crystal	symmetry	system	functional	remark	result
ordered Ba₀.₅Sr₀.₅NiSi	Imma	-	DFT-PBEsol	-	mean density of states in a window of roughly ±0.4 eV centred on E_F 0.698 states/eV per atom; polycrystalline shear modulus in the Voigt-Reuss-Hill approximation 18.17 GPa; VRH-averaged elastic modulus E 44.40 GPa; highest Γ-point phonon frequency of the simulation cell 360.5 cm⁻¹; enthalpy of mixing ΔH_mix from the P4/nmm end members BaNiSi and SrNiSi -0.548 meV atom⁻¹; ν_H 0.222
Ba-Sr-Pd-Sn compound Ba₂SrPd₆Sn₃	C2/m	-	BLYP	-	mean density of states in a window of roughly ±0.4 eV centred on E_F 0.595 states/eV per atom
Ta₂NbV₃AsP₅	Cm	-	DFT (LDA)	-	mean density of states in a window of roughly ±0.4 eV centred on E_F 0.367 states/eV per atom
MoTaNbC3	P-3m1	-	DFT-r2SCAN	-	mean density of states in a window of roughly ±0.4 eV centred on E_F 0.411 states/eV per atom
Mg-In-Hf-Ir compound Mg₂InHf₃Ir₆	Immm	-	r2SCAN+SOC	-	mean density of states in a window of roughly ±0.4 eV centred on E_F 0.255 states/eV per atom
monoclinic wolframite-type CuWO₄	-	(010)-plane biaxial strain: +3%, cell clamped out of plane	DFT-PBEsol	not the ground state; doubtful: two programs disagree under PBEsol	mean density of states in a window of roughly ±0.4 eV centred on E_F 0.300 states/eV per atom; spin polarization near E_F -32.77 %; strain-induced change in total energy 15.89 meV atom⁻¹; direction-averaged in-plane stress σ_ip (positive for tension) 7.443 GPa
zirconium molybdenum carbide ZrMo₅C₆	P4/mmm	-	rMS-RPBEl	-	mean density of states in a window of roughly ±0.4 eV centred on E_F 0.552 states/eV per atom
ordered ScHf₀.₅Zr₀.₅Ti₂Sb₂	Amm2	-	DFT-PBEsol	-	mean density of states in a window of roughly ±0.4 eV centred on E_F 0.833 states/eV per atom; polycrystalline shear modulus in the Voigt-Reuss-Hill approximation 54.07 GPa; VRH-averaged elastic modulus E 140.1 GPa; highest Γ-point phonon frequency of the simulation cell 295.8 cm⁻¹; enthalpy of mixing ΔH_mix from the I4mm end members ScHfTi₂Sb₂ and ScZrTi₂Sb₂ 0.072 meV atom⁻¹; ν_H 0.295
Mg₃La₃CuAu₂Zn₃	Imm2	-	DFT-r2SCAN	-	mean density of states in a window of roughly ±0.4 eV centred on E_F 0.525 states/eV per atom; highest Γ-point phonon frequency of the simulation cell 197.3 cm⁻¹; enthalpy of mixing ΔH_mix from the F4̄3m end members MgLaCuZn and MgLaAuZn 1.576 meV atom⁻¹
ordered Sr₅Mg₀.₅Cd₀.₅	I4/mmm	-	PBEsol+U+SOC	-	mean density of states in a window of roughly ±0.4 eV centred on E_F 1.236 states/eV per atom
palladium indium fluoride Pd₂InF₈	C2/m	under uniaxial strain of +0.5% in the [010] direction	DFT (LDA)	-	mean density of states in a window of roughly ±0.4 eV centred on E_F 0.259 states/eV per atom; strain-induced change in total energy 0.126 meV atom⁻¹; uniaxial stress (+ tensile, − compressive) 0.594 GPa
Ta-V-Pt compound TaVPt₆	Cmmm	-	TM	-	mean density of states in a window of roughly ±0.4 eV centred on E_F 0.662 states/eV per atom; spin polarization near E_F 21.07 %; highest spin moment of any atom 0.917 μ_B
Ca2CoPt3	C2/m	-	DFT-PBEsol	-	mean density of states in a window of roughly ±0.4 eV centred on E_F 0.785 states/eV per atom; polycrystalline shear modulus in the Voigt-Reuss-Hill approximation 66.10 GPa; VRH-averaged elastic modulus E 170.7 GPa; highest spin moment of any atom 1.387 μ_B; ν_H 0.291; speed of sound (longitudinal, polycrystalline) 4.408 km s⁻¹
indium copper gallium oxide In₂CuGa₃O₆	C2/m	-3% isotropic strain within the (001) plane	DFT-HSE06	-	mean density of states in a window of roughly ±0.4 eV centred on E_F 0.167 states/eV per atom; strain-induced change in total energy 23.25 meV atom⁻¹; direction-averaged in-plane stress σ_ip (positive for tension) -10.79 GPa
Ta-Co-Cu compound Ta₁₀CoCu	C2/m	-	DFT-HSE06	-	mean density of states in a window of roughly ±0.4 eV centred on E_F 0.535 states/eV per atom; spin polarization near E_F 1.57 %; highest spin moment of any atom 1.824 μ_B; enthalpy of mixing ΔH_mix from the Cmmm end members Ta₅Cu and Ta₅Co -5.527 meV atom⁻¹
Lu-Cd compound LuCd	R3̄m	-	DFT (LDA)	-	mean density of states in a window of roughly ±0.4 eV centred on E_F 0.802 states/eV per atom